Computed values

r²SCAN-D4/SMD//B3LYP-D4 gives the Si–Si bond-breaking reaction in H2O solution between the OH⁻ anion and a corner Si(OH)-Si unit of the H-saturated Si10 cage representing a silicon (111) facet (3 additional explicit water molecules, 1 M etchant, associative mechanism) (remark: this method missed its lab check) a Gibbs energy of the reactant complex relative to the separated reactants (25 °C) of -23.8 kJ/mol, a Gibbs energy of the first transition state relative to the separated reactants (Si-O forms and H transfer, 25 °C) of 38.9 kJ/mol, a Gibbs energy of the intermediate relative to the separated reactants (adduct, 25 °C) of 10.8 kJ/mol, a Gibbs energy of the second transition state relative to the separated reactants (Si-Si breaks and H transfer, 25 °C) of 19.7 kJ/mol and a Gibbs energy of the product complex relative to the separated reactants (25 °C) of -76.0 kJ/mol.
PBEsol on HSE06 geometries gives the complex formed by La-site Y and La-site Hf in hexagonal La₂O₃ (P3̄m1) (charge 0, spin 1/2, about C1 symmetry, nucleus: O with 1 Y at 2.22 Å and 3 La at 2.34 to 2.38 Å, 4.45 Å from the atom with the most spin, mean of 2 alike) an isotropic ¹⁷O hyperfine coupling a of -0.95 MHz, an axial ¹⁷O hyperfine coupling b (A∥ = a + 2b) of -2.97 MHz, a quadrupole coupling eQVzz/h of ¹⁷O of 0.57 MHz and a net spin on the atom (in its Voronoi cell) of 0.055 electrons.
RPBE//rev-vdW-DF2 predicts that the surface reaction SiF₂CH₃_ads → CH₃_ads + SiF₂_ads over Pt(111) (remark: not checked against measurements) has a reaction energy (each species adsorbed separately) of -0.24 eV.
rev-vdW-DF2 predicts that a bilayer of α-In2Se3-type Al2Se3 (fourfold side down) in AbBcA AcCbA stacking (stacking sequence read from the bottom up, capital letters denote anions) (remark: not checked against measurements; rough, as the gap is nearly or fully closed; sensitive to the choice of valence shells) has an energy relative to AbBcA BaAcB stacking of 72.29 meV per unit cell and an interlayer spacing between the facing atomic planes of 3.877 Å.
r²SCAN+rVV10 predicts that the reaction Sn-O + H2O → Sn-OH + H-O of one molecule with one Sn-O bond in amorphous SnO2 (at one 2.22 Å bond picked as typical, with the attacked Sn bonded to 7 O, and the leaving O to 3 Sn at angles of 113° and 139° to the bond, in the product) (remark: a learned potential made the glass; other bonds change too; the attacked bond doesn't fully break) has a distance from the attacked Sn to the leaving O of 2.24 Å, a distance from the attacked Sn to the molecule's O of 2.35 Å, a distance from the molecule's O to the transferred H of 3.34 Å and a distance from the leaving O to the transferred H of 0.98 Å.
DFT-HSE06 predicts that Ga-site Re in zincblende GaP (F4̄3m) has a distance from the Re atom to its nearest neighbour, P (charge +1) of 2.29 Å, a displacement of the Re atom from the lattice site (charge +1) of 0.05 Å, a distance from the Re atom to its nearest neighbour, P (charge 0) of 2.29 Å, a displacement of the Re atom from the lattice site (charge 0) of 0.02 Å, a distance from the Re atom to its nearest neighbour, P (charge -1) of 2.27 Å and a displacement of the Re atom from the lattice site (charge -1) of 0.11 Å.
ωB97X-D3(BJ) predicts that the protonolysis reaction In(OH)Cl₂(g) + H₂O(g) → In(OH)₂Cl(g) + HCl(g) has a In-O distance (new bond in the first product) of 1.96 Å, a In-O Mayer bond order (new bond in the first product) of 1.07, a Hirshfeld charge on the In in the first product of 0.78 e, a H-Cl distance (new bond in the second product) of 1.28 Å and a H-Cl Mayer bond order (new bond in the second product) of 0.99.
DFT-r2SCAN gives Ir diffusion by exchange with a vacancy in TaSi₂ (P6₂22) (Ta-site substitutional–vacancy pair, vacancy also on the Ta site) (remark: not checked against measurements) a solute-vacancy binding energy (positive if they attract) of 0.44 eV.
binary-encounter-Bethe (BEB) theory on Hartree-Fock orbitals with an ωB97M-V threshold gives gaseous Cu(nacnac)(PF3) (name: (N,N'-dimethyl-2,4-pentanediiminato)(trifluorophosphine)copper) (remark: not checked against measurements) a total electron-impact ionization cross section at 50 eV of 24.3 Å², a total electron-impact ionization cross section at 70 eV of 27.0 Å², a total electron-impact ionization cross section at 100 eV of 27.5 Å², a total electron-impact ionization cross section at 200 eV of 23.6 Å², a total electron-impact ionization cross section at 500 eV of 14.9 Å² and a total electron-impact ionization cross section at 1000 eV of 9.34 Å².
B3LYP-D4/C-PCM gives the transition state in the aqueous cleavage of the Ge-Ge bond of Ge(GeH3)(OH)2-GeH3 (a cluster model of germanium) by water (no further explicit waters, etchant at 1 mol/L, direct path with no adduct; at this point: Ge-O forms, Ge-Ge breaks and H transfer) a Ge-Ge distance (bond to the leaving group) of 3.277 Å, a magnitude of the imaginary frequency of 144 cm-1, a Ge-O distance (forming bond) of 2.001 Å and an angle between the forming bond and the bond to the leaving group of 72 degrees.
TASK on r²SCAN geometries predicts that R3m InGaZnO₄ with Ta substituted for 6.25% of the Zn atoms (7.7×10²⁰ cm⁻³) (periodically doped crystal, Ga and Zn segregated by layer, neutral dopants in a C_s configuration, cell held at the pristine r2SCAN size and shape, no spin-orbit interaction) (remark: not checked against measurements) has a mean energy of the Ta d level in the conduction band (above the valence band edge) of 4.53 eV, a bottom of the Ta d level in the conduction band (above the valence band edge) of 4.50 eV, a top of the Ta d level in the conduction band (above the valence band edge) of 4.57 eV, a filling of the Ta d level in the conduction band of 0.0 % and a share on Ta of the Ta d level in the conduction band of 68 %.
DD-r²SCAN gives O-site N in zircon (ZrSiO₄) (total spin moment of 1 μB in the 0 charge state and 0 μB in the -1 charge state) (remark: such barriers missed their lab check, and real ones can be far lower) a classical capture barrier from the configuration-coordinate curves (electron capture at charge 0) of 2.16 eV, a Marcus capture barrier (electron capture at charge 0) of 1.82 eV, a classical capture barrier from the configuration-coordinate curves (hole capture at charge -1) of 0.78 eV and a Marcus capture barrier (hole capture at charge -1) of 0.73 eV.